When Bi5Ir2O12 [C2/m] (compare: mixture) is calculated with DFT-PBEsol, the volume in PBEsol is 14.35 Å³ per atom, the formation energy in PBEsol is -1.113 eV per atom and the largest moment on an atom in PBEsol is 0.00 μB. When BaSm2FeTe5 [I4/mcm] is calculated with DFT-r2SCAN, the volume is 31.9 Å³ per atom. When PbAl2O4 (lead aluminum oxide) [Ama2] is calculated with DFT-r2SCAN, the formation energy is -2.71 eV per atom. We ran DFT-r2SCAN on Rb2AgLuF6 (rubidium silver lutetium fluoride) [I4/m] and found that its bulk modulus is 45 GPa.